Task: estimate the rev-vdW-DF2 result for the CH3C(C)OH/Rh(211) adsorption system.
Answer: shortest interfacial C–Rh bond, adsorbate C to surface Rh 2.10 Å, longest C-C bond length in the adsorbate 1.50 Å, C-H bond length of the adsorbed species 1.10 Å, C-O bond length of the adsorbed species 1.35 Å and O-H bond length of the adsorbed species 1.00 Å

Task: estimate the rev-vdW-DF2 result for CHNH2 adsorbed on the Al/Rh-terminated RhAl(110) surface.
Answer: shortest interfacial C–Rh bond, adsorbate C to surface Rh 1.98 Å, C-H bond length of the adsorbed species 1.10 Å, C-N bond length of the adsorbed species 1.32 Å and longest N–H bond in the adsorbed species 1.03 Å